Calculated properties

HSE06 hybrid DFT gives CuAg3TiTe4 (space group I222, orthorhombic) a density of 6.162 g cm⁻³, an average nearest-neighbor distance of 2.649 Å, a lattice parameter a of 6.152 Å, a b-axis length of 6.442 Å, a lattice constant c of 12.86 Å and a mean nearest-neighbour (NN) distance of copper for a coordination number of 4 of 2.580 Å. HSE06 hybrid DFT predicts that CsRb2Au3Sb2 (space group R-3m, rhombohedral) has a density of 6.674 g cm⁻³, an average nearest-neighbor distance of 3.095 Å, a lattice parameter a of 6.660 Å, a lattice constant c of 22.12 Å and a mean nearest-neighbour (NN) distance of antimony for a coordination number of 3 of 2.661 Å. r2SCAN meta-GGA gives Pb2Sn4ZnHgSe8 (space group C2/m, monoclinic) a density of 7.051 g cm⁻³, an average nearest-neighbor distance of 2.914 Å, a lattice parameter a of 14.53 Å, a b-axis length of 8.438 Å, a lattice constant c of 8.365 Å and an interaxial angle β in the conventional cell of 124.9 °. DFT (PBEsol) gives Li3Ba3SbBi2 (space group P-62m, hexagonal) a density of 5.554 g cm⁻³, an average nearest-neighbor distance of 3.260 Å, a lattice parameter a of 8.206 Å, a lattice constant c of 4.986 Å and a mean nearest-neighbour (NN) distance of lithium for a coordination number of 12 of 3.541 Å. HSE06 hybrid DFT gives NaAg11Sb4O16 (space group P2, monoclinic) a density of 7.227 g cm⁻³, an average nearest-neighbor distance of 2.107 Å, a lattice parameter a of 7.104 Å, a b-axis length of 7.200 Å, a lattice constant c of 8.772 Å and an interaxial angle β in the conventional cell of 90.28 °. r2SCAN meta-GGA gives La4Zn4Al3In (space group Pm, monoclinic) a density of 5.920 g cm⁻³, an average nearest-neighbor distance of 2.844 Å, a lattice parameter a of 7.752 Å, a b-axis length of 4.698 Å, a lattice constant c of 7.804 Å and an interaxial angle β in the conventional cell of 91.26 °. DFT (PBEsol) predicts that Mg2CaZnO4 (space group Pmm2) has a density of 4.295 g cm⁻³, an average nearest-neighbor distance of 2.131 Å, a lattice parameter a of 3.076 Å, a b-axis length of 4.421 Å, a lattice constant c of 6.200 Å and a mean nearest-neighbour (NN) distance of zinc for a coordination number of 6 of 2.211 Å. HSE06 hybrid DFT gives GaAl4P2Sb2As (space group C2) a density of 3.831 g cm⁻³, an average nearest-neighbor distance of 2.465 Å, a lattice parameter a of 5.779 Å, a b-axis length of 28.97 Å, a lattice constant c of 5.780 Å and an interaxial angle β in the conventional cell of 90.02 °. DFT (PBEsol) predicts that YbCoNiSi2 (space group F222, orthorhombic) has a density of 8.120 g cm⁻³, an average nearest-neighbor distance of 2.401 Å, a mean nearest-neighbour (NN) distance of nickel for a coordination number of 4 of 2.260 Å and a mean nearest-neighbour (NN) distance of cobalt for a coordination number of 4 of 2.260 Å. DFT (PBEsol) gives Ru2Ni3Pt5Pd2 (space group Imm2) a density of 15.96 g cm⁻³, an average nearest-neighbor distance of 2.637 Å, a lattice parameter a of 3.751 Å, a b-axis length of 3.792 Å, a lattice constant c of 22.91 Å and a mean nearest-neighbour (NN) distance of platinum for a coordination number of 12 of 2.682 Å. r2SCAN meta-GGA gives CdHg3S4 (space group P-43m) a density of 6.729 g cm⁻³, an average nearest-neighbor distance of 2.557 Å, a lattice parameter a of 5.924 Å and a mean nearest-neighbour (NN) distance of sulfur for a coordination number of 4 of 2.565 Å. r2SCAN meta-GGA gives Y2Pd5SiGe (space group P4mm, tetragonal) a density of 8.615 g cm⁻³, an average nearest-neighbor distance of 2.610 Å, a lattice parameter a of 4.159 Å, a lattice constant c of 9.033 Å, a mean nearest-neighbour (NN) distance of silicon for a coordination number of 5 of 2.390 Å and a mean nearest-neighbour (NN) distance of germanium for a coordination number of 5 of 2.464 Å. DFT (PBEsol) gives BeZn3TeS3 (space group R3m, rhombohedral) a density of 4.483 g cm⁻³, an average nearest-neighbor distance of 2.249 Å, a lattice parameter a of 7.634 Å, a lattice constant c of 9.445 Å, a mean nearest-neighbour (NN) distance of tellurium for a coordination number of 4 of 2.496 Å and a mean nearest-neighbour (NN) distance of sulfur for a coordination number of 4 of 2.303 Å. r2SCAN+D3(BJ) gives Ga2TeS4 (space group C2/m, monoclinic) a density of 4.018 g cm⁻³, an average nearest-neighbor distance of 2.317 Å, a lattice parameter a of 11.84 Å, a b-axis length of 3.723 Å, a lattice constant c of 9.085 Å and an interaxial angle β in the conventional cell of 125.3 °. DFT (PBEsol) predicts that SrYO4 (space group C2/m) has a density of 4.640 g cm⁻³, an average nearest-neighbor distance of 1.943 Å, a lattice parameter a of 13.97 Å, a b-axis length of 3.874 Å, a lattice constant c of 6.802 Å and an interaxial angle β in the conventional cell of 110.7 °. r2SCAN meta-GGA gives IrNiPd4 (space group Amm2) a density of 13.01 g cm⁻³, an average nearest-neighbor distance of 2.674 Å, a lattice parameter a of 4.518 Å, a b-axis length of 2.718 Å, a lattice constant c of 14.06 Å and a mean nearest-neighbour (NN) distance of nickel for a coordination number of 12 of 2.711 Å. r2SCAN meta-GGA gives Mg2Zn4Se4STe (space group Cm, monoclinic) a density of 4.482 g cm⁻³, an average nearest-neighbor distance of 2.466 Å, a lattice parameter a of 21.30 Å, a b-axis length of 4.092 Å, a lattice constant c of 7.082 Å and an interaxial angle β in the conventional cell of 109.4 °. r2SCAN+D3(BJ) gives Sc6SiGe2Br6 (space group C2/m, monoclinic) a density of 4.177 g cm⁻³, an average nearest-neighbor distance of 2.722 Å, a lattice parameter a of 6.656 Å, a b-axis length of 11.53 Å, a lattice constant c of 9.813 Å and an interaxial angle β in the conventional cell of 103.1 °. HSE06 hybrid DFT gives CoSbP (space group P2_1/c, monoclinic) a density of 7.404 g cm⁻³, an average nearest-neighbor distance of 2.306 Å, a lattice parameter a of 5.973 Å, a b-axis length of 5.911 Å, a lattice constant c of 5.979 Å and an interaxial angle β in the conventional cell of 115.9 °. r2SCAN meta-GGA gives Ti3VN4 (space group Pm-3m, cubic) a density of 5.517 g cm⁻³, an average nearest-neighbor distance of 2.112 Å, a lattice parameter a of 4.225 Å, a mean nearest-neighbour (NN) distance of titanium for a coordination number of 6 of 2.112 Å and a mean nearest-neighbour (NN) distance of vanadium for a coordination number of 6 of 2.112 Å. HSE06 hybrid DFT predicts that K4SnPbSe2Te2 (space group Pm) has a density of 3.631 g cm⁻³, an average nearest-neighbor distance of 2.970 Å, a lattice parameter a of 9.360 Å, a b-axis length of 4.526 Å, a lattice constant c of 9.919 Å and an interaxial angle β in the conventional cell of 102.9 °. r2SCAN meta-GGA predicts that AgPd5Cd2 (space group I4/mmm, tetragonal) has a density of 11.04 g cm⁻³, an average nearest-neighbor distance of 2.803 Å, a lattice parameter a of 5.887 Å, a lattice constant c of 7.510 Å, a mean nearest-neighbour (NN) distance of silver for a coordination number of 12 of 2.850 Å and a mean nearest-neighbour (NN) distance of palladium for a coordination number of 12 of 2.850 Å. DFT (PBEsol) gives Ti3TaCu2 (space group P4/mmm, tetragonal) a density of 8.357 g cm⁻³, an average nearest-neighbor distance of 2.693 Å and a mean nearest-neighbour (NN) distance of tantalum for a coordination number of 8 of 2.855 Å. r2SCAN meta-GGA predicts that Y3CuAg2Al3 (space group P-62m) has a density of 5.638 g cm⁻³, an average nearest-neighbor distance of 2.772 Å, a lattice parameter a of 7.241 Å, a lattice constant c of 4.066 Å, a mean nearest-neighbour (NN) distance of silver for a coordination number of 9 of 2.962 Å and a mean nearest-neighbour (NN) distance of copper for a coordination number of 9 of 2.709 Å.